Calculated properties

Calculations on rhombohedral potassium thallium rhodium fluoride (KTl2Rh3F12) (space group R-3m) with r2SCAN+SOC yield a spin splitting ΔEVB of 0.00 meV, an α (VB spin splitting) of 0.00 eV Å, a spin splitting of the conduction band of 0.00 meV and a conduction-band spin-splitting coefficient α of 0.00 eV Å.

Calculations on RbTlSrCl6 (space group P-31c) with r2SCAN+SOC yield a spin splitting ΔEVB of 0.00 meV, an α (VB spin splitting) of 0.00 eV Å, a spin splitting of the conduction band of 0.00 meV and a conduction-band spin-splitting coefficient α of 0.00 eV Å.

With r2SCAN+SOC, we obtain for triclinic C14H14Cl2N2O4 (space group P-1) a spin splitting ΔEVB of 0.00 meV, an α (VB spin splitting) of 0.00 eV Å, a spin splitting of the conduction band of 0.00 meV and a conduction-band spin-splitting coefficient α of 0.00 eV Å.

Calculations on rhombohedral calcium magnesium indium chloride (CaMgIn2Cl6) (space group R-3) with r2SCAN+SOC yield a spin splitting ΔEVB of 0.00 meV, an α (VB spin splitting) of 0.00 eV Å, a spin splitting of the conduction band of 0.00 meV and a conduction-band spin-splitting coefficient α of 0.00 eV Å.

Calculations on orthorhombic C2H7NaO4S2 (space group Pna21) with r2SCAN+SOC yield a spin splitting ΔEVB of 0.00 meV and a spin splitting of the conduction band of 0.00 meV.

With r2SCAN+SOC, we obtain for SnP2S6 (space group R3) a spin splitting ΔEVB of 6 meV and a spin splitting of the conduction band of 0.00 meV.

Calculations on TlCu2AsBr6 (space group R-3) with r2SCAN+SOC yield a spin splitting ΔEVB of 0.00 meV, an α (VB spin splitting) of 0.00 eV Å, a spin splitting of the conduction band of 0.00 meV and a conduction-band spin-splitting coefficient α of 0.00 eV Å.

Calculations on trigonal Rb2Ga2Sb2O7 (space group P-3m1) with r2SCAN+SOC yield a spin splitting ΔEVB of 0.00 meV, an α (VB spin splitting) of 0.00 eV Å, a spin splitting of the conduction band of 0.00 meV and a conduction-band spin-splitting coefficient α of 0.00 eV Å.

With r2SCAN+SOC, we obtain for C12H14N10O (space group P-1) a spin splitting ΔEVB of 0.00 meV, an α (VB spin splitting) of 0.00 eV Å, a spin splitting of the conduction band of 0.00 meV and a conduction-band spin-splitting coefficient α of 0.00 eV Å.

Calculations on AgSeF5 (space group Cc) with r2SCAN+SOC yield a spin splitting ΔEVB of 27 meV, an α (VB spin splitting) of 0.15 eV Å, a spin splitting of the conduction band of 12 meV and a conduction-band spin-splitting coefficient α of 0.15 eV Å.

With r2SCAN+SOC, we obtain for hexagonal strontium copper silver phosphide (Sr2CuAgP2) (space group P-6m2) a spin splitting ΔEVB of 0.00 meV and a spin splitting of the conduction band of 7 meV.

Calculations on rhombohedral barium cadmium beryllium chloride (BaCdBe2Cl8) (space group R-3) with r2SCAN+SOC yield a spin splitting ΔEVB of 0.00 meV, an α (VB spin splitting) of 0.00 eV Å, a spin splitting of the conduction band of 0.00 meV and a conduction-band spin-splitting coefficient α of 0.00 eV Å.

With r2SCAN+SOC, we obtain for orthorhombic potassium lithium selenide (K3LiSe2) (space group Ibam) a spin splitting ΔEVB of 0.00 meV, an α (VB spin splitting) of 0.00 eV Å, a spin splitting of the conduction band of 0.00 meV and a conduction-band spin-splitting coefficient α of 0.00 eV Å.

With r2SCAN+SOC, we obtain for hexagonal CaAl9ZrO15(BO3) (space group P63/m) a spin splitting ΔEVB of 0.00 meV, an α (VB spin splitting) of 0.00 eV Å, a spin splitting of the conduction band of 0.00 meV and a conduction-band spin-splitting coefficient α of 0.00 eV Å.

With r2SCAN+SOC, we obtain for triclinic C24H24B2O6 (space group P-1) a spin splitting ΔEVB of 0.00 meV, an α (VB spin splitting) of 0.00 eV Å, a spin splitting of the conduction band of 0.00 meV and a conduction-band spin-splitting coefficient α of 0.00 eV Å.

Calculations on tetragonal Cs10Te4Se (space group I4/m) with r2SCAN+SOC yield a spin splitting ΔEVB of 0.00 meV, an α (VB spin splitting) of 0.00 eV Å, a spin splitting of the conduction band of 0.00 meV and a conduction-band spin-splitting coefficient α of 0.00 eV Å.